Computed values

## perovskite-type LuRh₃B
r²SCAN+rVV10 results
calculated bandgap energy: 0.00 eV

## Sr₄CaAu₂O₈ [I4/mmm, #139]
HSE06 results
calculated bandgap energy: 2.82 eV

## smithsonite (ZnCO₃) [R3̄c, #167]
DD-r²SCANH with spin-orbit coupling results
calculated bandgap energy: 7.71 eV

## Ca(SCN)₂ [C2/c, #15]
HSE06 results
calculated bandgap energy: 4.63 eV

## Ba₂₄AlV₇O₄₀ [I4̄m2, #119]
r²SCAN+U results
calculated bandgap energy: 0.68 eV

## Co28Al14Si28C [P3], no spin
r²SCAN results
calculated bandgap energy: 0.00 eV

## LiNbO3-type MgSnO₃
DD-r²SCANH with spin-orbit coupling results
calculated bandgap energy: 5.52 eV
measured: MgSnO3 (phase not stated): optical gap = 3.38 eV (film, direct allowed, spray-deposited from 1:1 Mg:Sn solution, annealed at 500 C, Tauc plot)

## W₇Mo [P4/mmm, #123]
r²SCAN results
calculated bandgap energy: 0.00 eV